Calculated properties

r2SCAN+rVV10 gives a B atom (bonded to 3 Cl, and to O of the surface) of intact adsorbed BCl3 on bare monoclinic ZrO2(-111) (coverage 0.75 per nm²) a min. B-Cl bond distance of 1.80 Å, a maximum B–Cl bond length of 2.01 Å, a r(B_ads–O_surf) of 1.37 Å and a height along the surface normal, measured from the adsorbate-free slab's topmost heavy atom of 1.3 Å.
LDA predicts that ZrO<sub>2</sub> in the polar orthorhombic phase (space group Pca2_1, No. 29) with uncompensated V_O on 3.12% of O sites (clamped to the polar phase's (001) plane at 0% biaxial strain, in its own lowest orientation, Zr32O62 cell) (remark: not checked against measurements) has a pseudocubic lattice parameter, shortest axis of 5.015 Å, a b<sub>pc</sub> (a<sub>pc</sub> ≤ b<sub>pc</sub> ≤ c<sub>pc</sub>) of 5.017 Å and a length of the longest pseudocubic cell edge of 5.212 Å.
PW6B95-D3(BJ)//ωB97X-D3(BJ) predicts that the gas-phase formation of SiI<sub>3</sub>CH<sub>3</sub> and CH<sub>4</sub> from SiI<sub>2</sub>(CH<sub>3</sub>)<sub>2</sub> and HI by protonolysis (remark: the same calculation in ωB97M-V missed its lab check on activation energies) has an enthalpic barrier at 298 K from infinitely separated reactants along the singlet reaction path of 174.9 kJ/mol.
harmonic transition-state theory on rev-vdW-DF2 predicts that splitting of RhCl(CO)<sub>2</sub>* into RhCl(CO)* and CO* on the (211) face of rhodium with preadsorbed silicon at 3.7 × 10¹⁴ cm⁻² (1.07 nm² cell) (remark: this method missed its lab check on clean surfaces' barriers; a bond is so stretched that an adsorbate may be little more than its pieces; a ligand is bound by another atom than usual; an adsorbed state may be short-lived; it may split as it lands; may be too fast, as any rise to the separated fragments isn't counted) has a log10(k<sub>1</sub>/s⁻¹), forward step, T = 200 °C of 12.2, a log10(k<sub>1</sub>/s⁻¹), forward step, T = 300 °C of 12.2 and a log10(k<sub>1</sub>/s⁻¹), forward step, T = 400 °C of 12.3.
r2SCAN predicts that antimony substituting for gallium (SbGa) in GaAs (gallium arsenide) (net spin 0 μB at charge +2 and 1 μB at charge +1) (remark: such values missed their lab check) has a relaxation energy in charge state +2, from the equilibrium geometry of charge state +1 of 0.17 eV, a dimensionless Huang–Rhys coupling constant S for the defect relaxing in charge state +2 from its charge +1 geometry of 8.6, a 1D effective phonon energy ħΩ, charge +2, +2/+1 CCD of 19 meV, a relaxation energy in charge state +1, from the equilibrium geometry of charge state +2 of 0.16 eV, a dimensionless Huang–Rhys coupling constant S for the defect relaxing in charge state +1 from its charge +2 geometry of 8.6 and a 1D effective phonon energy ħΩ, charge +1, +2/+1 CCD of 18 meV.
HSE06 gives C at an interstitial site near the interface between (0001)-oriented 4H-SiC and its Al<sub>2</sub>O<sub>3</sub> overlayer (4.4 Å into the 4H-SiC from interface 1, the Si face, (0001), of 4H-SiC against Al2O3, bonded to 1 C + 2 Si at charge +2, bonded to 1 C + 3 Si at charge -2) (remark: one site in one model; shallow levels aren't counted) an equilibrium defect charge at E<sub>F</sub> − E<sub>V</sub> = 0, referenced to the 4H-SiC valence band of 2 e and a q at E<sub>F</sub> = E<sub>CBM</sub> (4H-SiC) of -2 e.
rev-vdW-DF2 gives the band of the O-H stretch of hydrogen-bonded OH bonded to Ga and In (one mode per cell) at the reacting site after the step O-H* + O-SiH2(NEt2)* → (O)2SiH2* + HNEt2 (earlier: SiH2(NEt2)2 binds at O-H and loses NEt2 as HNEt2) on amorphous InGaZnO<sub>4</sub> with 6.9 OH/nm² (1.2 nm² cell) (remark: such values missed their lab check in r2SCAN+rVV10; one small patch, and a learned potential made the glass; the product may have lower forms) a harmonic vibrational frequency of 3161 cm^-1.
r2SCAN predicts that an O atom (bonded to 2 In and 1 Ga; to 3 In and 1 Ga without the defect; 3.21 Å from the defect) at an O vacancy holding two H (charge +2; as one H on metal and a hydroxyl; the missing O was bonded to 2 Ga and 1 Zn; nearest metals Ga at 1.8 Å, Zn at 1.9 Å, Ga at 2.8 Å, Ga at 3.2 Å and In at 3.5 Å) in amorphous In-Ga-Zn oxide (In:Ga:Zn = 10:1:1) (remark: not checked against measurements; a learned potential made the glass; without the cell's charged background, about 0.2 eV higher per unit of positive charge; with the core hole its sign may differ) has an initial-state ΔBE(O 1s) vs. the O mean in the defect-free film of -0.47 eV and an O 1s BE shift (initial state only, same atom, defective minus pristine) of -0.28 eV.
r2SCAN+rVV10 predicts that a short-circuited TiC(111)/Ga<sub>0.67</sub>Sc<sub>0.33</sub>N(0001)/TiC(111) capacitor with a wurtzite film and C-terminated electrodes (8 cation planes thick, ordered alloy with zigzag chains of the rarer cation, rock-salt TiC strained to fit the film, single domain, planes counted from the interface that the polarization points away from) (remark: not checked against measurements; the electrode is strained by up to 6.3%; an electrode reconstructed; an interface reacted) has a mean Bader charge per cation in cation plane 7 of 1.69 e and a mean Bader charge per cation in cation plane 8 of 1.65 e.
HSE06 ΔSCF on r2SCAN+rVV10 geometries gives a Br atom (in Br2Ti; bonded to Ti; one of 2 alike) of the adsorbed product of the step O-H* + O-TiBr3* → (O)2TiBr2* + HBr (earlier: TiBr4 binds at O-H and loses Br as HBr) on amorphous SiO<sub>2</sub> with 4.1 OH groups/nm² (coverage 0.69 per nm²) (remark: not checked against measurements; one small patch, and a learned potential made the glass; the surface is metastable, as it has a lower form; the product may have lower forms) a Br 3d5/2 binding energy shift relative to Br bonded to Ti in gas-phase TiBr<sub>4</sub> of -0.83 eV.
HSE06 gives substitutional N on an O site near the amorphous HfO<sub>2</sub>/amorphous In<sub>3</sub>GaZn<sub>2</sub>O<sub>8</sub> interface (0.5 Å into the amorphous HfO2 from interface 1, at a site bonded to 2 Hf + 1 In + 1 Zn) (remark: one site in one model; a metastable level; includes a wider rearrangement of the stack; not converged with the cell's size; this method missed its lab check; includes rebonding) a vertical CTL (+2 → +1) referenced to the VBM of a-In<sub>3</sub>GaZn<sub>2</sub>O<sub>8</sub> of 2.72 eV, an E<sub>rel</sub> (q: +2 → +1, after the vertical transition) of 1.39 eV, a vertical CTL (+1 → +2) referenced to the VBM of a-In<sub>3</sub>GaZn<sub>2</sub>O<sub>8</sub> of -0.10 eV, an E<sub>rel</sub> (q: +1 → +2, after the vertical transition) of 1.43 eV and a mass-weighted distortion ΔQ (+2/+1) of 11.8 amu^½ Å.
HSE06 on r2SCAN geometries predicts that an H on metal at an O vacancy holding two H (charge 0) in a-In-Ga-O (cation ratio In:Ga = 1:5) (remark: such values missed their lab check, which had only other elements; a learned potential made the glass; some sites include a lasting rearrangement of the glass) has an average absolute value of C_Q(²H) across 16 sites of 0.071 MHz, a minimum magnitude of the ²H quadrupolar coupling constant C_Q over 16 sites of 0.040 MHz, a largest ²H NMR quadrupolar coupling magnitude C_Q in a set of 16 sites of 0.102 MHz, a variability (1 SD) in the magnitude of the ²H QCC (C_Q) across 16 sites of 0.019 MHz, a mean magnitude of the nuclear quadrupole coupling constant C_Q of ²H over the 5 sites bonded to 1 Ga of 0.074 MHz and a mean magnitude of the nuclear quadrupole coupling constant C_Q of ²H over the 7 sites bonded to 2 Ga of 0.072 MHz.